First-principles data

With r²SCAN+rVV10 shifted to the HSE06 gap, we obtain for cubic cesium silver bismuth bromide (space group #225) a refractive index at long wavelengths of 2.15, an electronic permittivity of 4.63, a refractive index at 589 nm of 2.33, an onset of direct absorption at 1 per μm of 3.20 eV, a calculated onset above band gap of 1.13 eV and an onset of direct absorption at 10 per μm of 3.20 eV.
Calculations on tetragonal CrCoNi2 (space group #119) with DFT-r2SCAN yield a volume of 11 Å³ per atom.
Calculations on orthorhombic ScNbRh2Bi2 (space group #31) with DFT-r2SCAN yield a shear modulus of 52.7 GPa, a Young's modulus of 139 GPa, a Poisson ratio of 0.32, a density of 9.94 g/cm³, a hydrostatic bulk modulus of 129 GPa and a universal anisotropy index of 0.01.
With DFT-r2SCAN, we obtain for YMg2Ni9 (space group R-3m) an elastic constant (C11) of 246 GPa, an elastic constant (C12) of 108 GPa, an elastic constant (C13) of 87.7 GPa, an elastic constant (C33) of 279 GPa, an elastic constant (C44) of 67.8 GPa and an elastic constant (C14) of 11.5 GPa.
With DFT-HSE06, we obtain for tetragonal CrGeMoO6 (space group #102) a sizes of the largest moments within atomic spheres (Cr) of 2.43 μB and a sizes of the largest moments within atomic spheres (Mo) of 0.56 μB.
With DFT-r2SCAN, we obtain for Na3AgU2S6 (space group C2/m) a mean Bader basin volume (Na) of 9.4 Å³, a mean Bader basin volume (Ag) of 20.2 Å³, a mean Bader basin volume (U) of 19.4 Å³ and a mean Bader basin volume (S) of 30.9 Å³.
With r²SCAN+U, we obtain for SrMnO(BO3) (space group Pnma) an electron density of states mass of 4.8 m_e, an effective density of conduction states at 300 K of 2.6e+20 per cm³, a distance to the next conduction band of its spin of 0.00 eV, a distance to the conduction bottom of the other spin of 1.10 eV, a hole mass of 2.1 m_e and a hole density of states mass of 1.4 m_e.
Calculations on monoclinic Na2NiInO4 (space group #10) with r²SCAN+U yield a plasma frequency of 0.99 eV, a rms Fermi velocity of 1.73 ×10⁵ m/s, a resistivity times mean free path of 99.9 ×10⁻¹⁶ Ω m², a lowest plasma frequency of 0.54 eV, a highest plasma frequency of 1.35 eV and a resistivity times mean free path along best axis of 51.3 ×10⁻¹⁶ Ω m².
Calculations on tetragonal Ba2RhPd3Bi4 (space group #115) with r²SCAN+rVV10 yield a resistivity times mean free path along worst axis of 106 ×10⁻¹⁶ Ω m².
Calculations on tetragonal Cu2GaAlSe4 (space group #121) with r²SCAN shifted to the HSE06 gap yield a refractive index at 589 nm (across c) of 2.86 and a refractive index at 589 nm (along c) of 3.09.
Calculations on MgZnNiTi3O9 (space group P3) with DFT-HSE06 yield a calculated least direct gap of 4.51 eV.
With DFT-HSE06, we obtain for triclinic FeCr2TiO6 (space group #1) a sizes of the largest moments within atomic spheres (Fe) of 3.35 μB and a sizes of the largest moments within atomic spheres (Cr) of 2.48 μB.